First-principles data

PBEsol gives a 2D sheet of NbSnS$_4$ a mean distance to the nearest neighbour of 2.490 Å, a height between the outermost atoms of 3.173 Å, a lattice constant a of 3.455 Å, a lattice constant b of 6.086 Å and a mean distance from the Sn site to its 6 nearest neighbours of 2.639 Å. PBE+D3(BJ) gives TaWS2Se2 (P3m1) (-2.4% biaxial strain in the (0001) plane, other dimensions held) a mean distance to the nearest neighbour of 2.464 Å, a shortest distance from S to its first shell of neighbours of 2.408 Å and a longest distance from S to its first shell of neighbours of 2.435 Å. PBE+D3(BJ) gives ordered In$_{0.5}$Ga$_{0.5}$S$_{0.5}$Se$_{0.5}$ (Pm) (ε = +1.5% along [100], all other strain components zero) a mean distance to the nearest neighbour of 2.493 Å, a shortest distance from Se to its first shell of neighbours of 2.495 Å and a longest distance from Se to its first shell of neighbours of 2.631 Å. LDA gives Pb2TiMnO6 (P4/mmm) (-2.4% uniaxial strain along [110], other dimensions held) a mean distance to the nearest neighbour of 2.036 Å, a shortest distance from O to its first shell of neighbours of 1.850 Å and a longest distance from O to its first shell of neighbours of 1.962 Å. PBEsol predicts that smithsonite (ZnCO3) (R-3c) (+1.5% biaxial strain in the (0001) plane, other dimensions held) has a mean distance to the nearest neighbour of 1.464 Å, a shortest distance from Zn to its first shell of neighbours of 2.134 Å and a longest distance from Zn to its first shell of neighbours of 2.134 Å. PBEsol predicts that Ga$_2$O$_3$ (C2/m) (in the Al$_2$O$_3$ lattice) has a mean distance to the nearest neighbour of 1.814 Å and a mean distance from the Ga site to its first shell of neighbours of 1.881 Å. PBEsol gives NiW$_2$ (Fm$\bar{3}$m) (in the NiCu$_2$ lattice) a mean distance to the nearest neighbour of 2.335 Å and a mean distance from the W site to its 4 nearest neighbours of 2.335 Å. PBEsol predicts that PbSnS$_2$ (R$\bar{3}$m) (in the PbSnSe$_2$ lattice) has a mean distance to the nearest neighbour of 2.998 Å and a mean distance from the S site to its 6 nearest neighbours of 3.013 Å. PBEsol predicts that AgLiZnS2 (I-4m2) (on the lattice of KLiZnS2) has a mean distance to the nearest neighbour of 2.598 Å and a mean distance from the Ag site to its 8 nearest neighbours of 3.323 Å. PBE gives ZnSiSb$_2$ (R3m) (in the ZnSiBi$_2$ lattice) a mean distance to the nearest neighbour of 2.689 Å and a mean distance from the Sb site to its 4 nearest neighbours of 2.755 Å. PBEsol gives MnNiF4 (Cmmm) (+2% biaxial strain in the (001) plane, other dimensions held) a mean distance to the nearest neighbour of 2.051 Å, a shortest distance from Ni to its first shell of neighbours of 2.039 Å and a longest distance from Ni to its first shell of neighbours of 2.046 Å. PBEsol predicts that a 2D sheet of Ti$_3$S$_2$Se$_4$ has a mean distance to the nearest neighbour of 2.454 Å, a height between the outermost atoms of 3.171 Å, a lattice constant a of 3.424 Å, a lattice constant b of 17.81 Å and a mean distance from the Ti site to its 6 nearest neighbours of 2.492 Å. rev-vdW-DF2 gives Ge2Sc2Te5 (P-3m1) (+1.5% uniaxial strain along [0001], other dimensions held) a mean distance to the nearest neighbour of 2.922 Å, a shortest distance from Te to its first shell of neighbours of 2.846 Å and a longest distance from Te to its first shell of neighbours of 3.075 Å. PBE+D3(BJ) predicts that WZrS$_4$ (P$\bar{6}$m2) (in the WMoS$_4$ lattice) has a mean distance to the nearest neighbour of 2.443 Å and a mean distance from the Zr site to its 6 nearest neighbours of 2.482 Å. r²SCAN predicts that a 2D sheet of ordered Hf$_{0.8}$Ti$_{0.2}$Se$_2$ (biaxial strain ε$_∥$ = -1%) has a mean distance to the nearest neighbour of 2.626 Å, a height between the outermost atoms of 3.186 Å, a shortest distance from Hf to its first shell of neighbours of 2.631 Å and a longest distance from Hf to its first shell of neighbours of 2.671 Å. PBEsol predicts that Sr3Bi2O8 (R-3m) (on the lattice of Sr3V2O8) has a mean distance to the nearest neighbour of 2.019 Å and a mean distance from the Bi site to its 4 nearest neighbours of 1.935 Å. PBEsol gives ordered Sn$_{0.4}$Ge$_{0.2}$Si$_{0.4}$ (R3m) ((0001) biaxial strain, ε$_∥$ = +2%, ε$_⊥$ = 0) a mean distance to the nearest neighbour of 2.563 Å, a shortest distance from Ge to its first shell of neighbours of 2.406 Å and a longest distance from Ge to its first shell of neighbours of 2.675 Å. PBEsol gives 3R-CuAlO$_2$ ((0001) biaxial strain, ε$_∥$ = +1.6%, ε$_⊥$ = 0) a mean distance to the nearest neighbour of 1.879 Å, a shortest distance from Al to its first shell of neighbours of 1.928 Å and a longest distance from Al to its first shell of neighbours of 1.928 Å. r²SCAN predicts that Th$_5$Sb$_3$ (P6$_3$/mcm) (in the Th$_5$Bi$_3$ lattice) has a mean distance to the nearest neighbour of 3.233 Å and a mean distance from the Sb site to its 11 nearest neighbours of 3.481 Å. PBE predicts that a 2D sheet of GeSe (biaxial strain ε$_∥$ = +1%) has a mean distance to the nearest neighbour of 2.538 Å, a height between the outermost atoms of 2.585 Å, a shortest distance from Se to its first shell of neighbours of 2.538 Å and a longest distance from Se to its first shell of neighbours of 2.672 Å. r²SCAN gives Hf$_2$TiIrSi$_4$ (Pm) (ε = -2.25% along [010], all other strain components zero) a mean distance to the nearest neighbour of 2.481 Å, a shortest distance from Ti to its first shell of neighbours of 2.586 Å and a longest distance from Ti to its first shell of neighbours of 2.817 Å. PBE predicts that ordered ZnSn$_{0.5}$Si$_{0.5}$O$_3$ (R3) (+1.12% shear, axes [0001] and [1$\bar{1}$00]) has a mean distance to the nearest neighbour of 1.884 Å, a shortest distance from Zn to its first shell of neighbours of 1.987 Å and a longest distance from Zn to its first shell of neighbours of 2.015 Å. PBE predicts that EuRu$_2$GaAs (I4mm) ((001) biaxial strain, ε$_∥$ = +1.5%, ε$_⊥$ = 0) has a mean distance to the nearest neighbour of 2.627 Å, a shortest distance from Ru to its first shell of neighbours of 2.434 Å and a longest distance from Ru to its first shell of neighbours of 2.495 Å. PBE+D3(BJ) predicts that a 2D sheet of In$_6$GeSSe$_4$ has a mean distance to the nearest neighbour of 2.633 Å, a lattice constant a of 4.012 Å, a lattice constant b of 11.75 Å and a mean distance from the Ge site to its 3 nearest neighbours of 2.667 Å.